{"compound": "tetragonal strontium molybdate", "system": "gallium replacing molybdenum (Ga(Mo)), 1 in 4", "method": "optB88-vdW", "remark": "doubtful: it includes the strain energy of another functional's geometry", "substitution energy [eV]": 8.28}
{"compound": "Zn5Mg2O7", "space_group": "C2/m", "system": "silver replacing zinc (Ag(Zn)) (site 1 of 3), 1 in 15", "method": "r²SCAN", "substitution energy [eV]": 3.78}
{"compound": "Sb3Te2", "space_group": "R-3m", "system": "selenium replacing tellurium (Se(Te)), 1 in 26", "method": "r²SCAN", "substitution energy [eV]": -0.17}
{"compound": "beta-arsenic telluride", "space_group": "R-3m", "system": "silicon replacing arsenic (Si(As)), 1 in 14", "method": "PBEsol+D3(BJ)", "remark": "doubtful: it includes the strain energy of another functional's geometry", "substitution energy [eV]": 0.06}
{"compound": "H2InAsO5", "space_group": "P-1", "system": "zinc replacing indium (Zn(In)), 1 in 4", "method": "r²SCAN", "substitution energy [eV]": 2.89}
{"compound": "Ga5Al3Sb8", "space_group": "Cm", "system": "Se substituting for Sb (site 2 of 8), 1 in 24", "method": "r²SCAN", "remark": "doubtful", "substitution energy [eV]": 0.09}
{"compound": "La5InAl4", "space_group": "P4/mmm", "system": "Zn substituting for Al (site 2 of 2), 1 in 16", "method": "MACE-MPA-0 (machine-learned potential)", "substitution energy [eV]": 0.03}
{"compound": "Sn3PbTe4", "space_group": "Cmmm", "system": "copper replacing tin (Cu(Sn)) (site 1 of 2), 1 in 12", "method": "r²SCAN", "substitution energy [eV]": 0.73}
{"compound": "V2MoCr", "space_group": "Fm-3m", "system": "Mn substituting for Mo, 1 in 8", "method": "GGA-PBEsol", "substitution energy [eV]": -0.42}
{"compound": "stannite-type CdCu2SiTe4", "system": "hafnium replacing cadmium (Hf(Cd)), 1 in 4", "method": "MACE-MPA-0 (machine-learned potential)", "substitution energy [eV]": 0.85}
{"compound": "Ag2AuSiSe4", "space_group": "I-42m", "system": "antimony replacing silicon (Sb(Si)), 1 in 4", "method": "GGA-PBEsol", "substitution energy [eV]": 0.97}
{"compound": "TaVCSi", "space_group": "P-3m1", "system": "boron replacing carbon (B(C)) (next to 6 V), 1 in 8", "method": "HSE", "substitution energy [eV]": 0.02}